First-principles data

CsRbNpBr₆ (space group P-31c, no. 163) by r2SCAN+rVV10 → net magnetic moment 0.33 μB per atom